Computed values

Q: What does ωB97M-V/C-PCM//B3LYP-D4 give for the aqueous cleavage of the Ga-O bond of Ga(OH)2(H2O)-OZn(OH)(H2O)2 (a cluster model of an oxide of In, Ga, Zn or Sn, such as IGZO or ITO) by acid hydrolysis with H3O⁺ (reactants plus 3 explicit H2O, etchant conc. 1 M, hydrolysis route) (remark: this method missed its lab check; the change with temperature is unreliable; the metal has fewer neighbors than in many solids, so may react far more easily than its film; the metal may hold too few waters; ωB97M-V's barriers on metals are below measured ones; forms with a further bridge, which can be much lower, were left out)?
A: The log10(k_Eyring/s⁻¹) per bond at 80 °C with 1 mol/L etchant is 1.4 and the log10(k_Eyring/s⁻¹) per bond at 160 °C with 1 mol/L etchant is 3.4.

Q: What does LC-ωPBE-D3(BJ)/SMD//B3LYP-D4 give for the wet-etch reaction in which aqueous HF cleaves the Si-O bond of Si(OH)3-OPO(OH)2 (a molecular model of phosphosilicate glass) (extra explicit waters: 3, etchant: 1 M, mechanism: associative) (remark: this method missed its lab check; the change with temperature is unreliable)?
A: The log10(k_Eyring/s⁻¹) per bond at 80 °C with 1 mol/L etchant is 7.0.

Q: What does ωB97M-V/C-PCM//B3LYP-D4 give for hydrolytic cleavage of the gallium–arsenic bond of the GaAs model compound Ga(OH)2(H2O)-AsH2 by H2O in an aqueous medium (1 further explicit water, in pure water, hydrolysis) (remark: this method missed its lab check; the change with temperature is unreliable; the metal has fewer neighbors than in many solids, so may react far more easily than its film; the metal may hold too few waters; ωB97M-V's barriers on metals are below measured ones)?
A: The lg(k/s⁻¹) per bond from Eyring theory in pure H2O at 80 °C is -1.3 and the lg(k/s⁻¹) per bond from Eyring theory in pure H2O at 160 °C is -0.1.

Q: What does PBE0-D3(BJ)/SMD//B3LYP-D4 give for the aqueous oxidation of the Si-Ge bond of Si(OSiH3)(GeH3)2-GeH3 (a cluster model of SiGe under its native oxide) by HO2⁻ (3 further explicit waters, etchant at 1 mol/L, multistep oxidation) (remark: this method missed its lab check; the change with temperature is unreliable; rough, as its top isn't a saddle; ωB97M-V's barriers for Ge and SiGe are far above those from measured etch rates)?
A: The log10(k_Eyring/s⁻¹) per bond at 80 °C with 1 mol/L etchant is 7.1.

Q: What does PBE0-D3(BJ)/SMD//B3LYP-D4 give for the aqueous cleavage of the Al-N bond of [Al(OH)3-NH2]⁻ (a cluster model of AlN in an alkali) by HF with H3O⁺ (pathway with the new ligand coordinating to the metal first, 3 additional explicit waters, preformed etchant complex at 1 mol/L) (remark: this method missed its lab check; the change with temperature is unreliable; the metal has fewer neighbors than in many solids, so may react far more easily than its film; the metal may hold too few waters; ωB97M-V's barriers on metals are below measured ones)?
A: The log10 of the Eyring rate constant per bond (s⁻¹) at 80 °C and 1 M preassociated etchant is 9.3.

Task: estimate the DLPNO-CCSD(T)/CBS//B3LYP-D4 plus ωB97M-V/SMD solvation result for H3O⁺-mediated Si–N hydrolysis in the SiN_x cluster model Si(OH)3-NH2 in aqueous acid (no further explicit waters, etchant at 1 mol/L, associative path) (remark: this method missed its lab check; the change with temperature is unreliable; with so few waters the separated reactants lie too high, so the etchant seems too reactive; ωB97M-V's Si-N barriers are far below those from measured etch rates).
Answer: log10(k_Eyring/s⁻¹) per bond at 80 °C with 1 mol/L etchant 2.0 and log10(k_Eyring/s⁻¹) per bond at 160 °C with 1 mol/L etchant 4.0

Task: estimate the ωB97M-V/C-PCM//B3LYP-D4 result for H3O⁺-mediated Si–N hydrolysis in the SiN_x cluster model Si(NH2)2F-NHSiH3 in aqueous acid (1 further explicit water, etchant at 1 mol/L, associative path) (remark: this method missed its lab check; the change with temperature is unreliable; probably overstates the barrier, as another protonated group would leave first; with so few waters the separated reactants lie too high, so the etchant seems too reactive; ωB97M-V's Si-N barriers are far below those from measured etch rates).
Answer: log10(k_Eyring/s⁻¹) per bond at 80 °C with 1 mol/L etchant 1.5 and log10(k_Eyring/s⁻¹) per bond at 160 °C with 1 mol/L etchant 3.4

Q: What does PBE0-D3(BJ)/SMD//B3LYP-D4 give for HF attack on a GeH(SiH3)F-SiH3 cluster representing SiGe with Ge–Si bond rupture in aqueous medium (extra explicit waters: 3, etchant: 1 M, mechanism: associative) (remark: this method missed its lab check; the change with temperature is unreliable; ωB97M-V's barriers for Ge and SiGe are far above those from measured etch rates)?
A: The log10(k_Eyring/s⁻¹) per bond at 80 °C with 1 mol/L etchant is -11.2.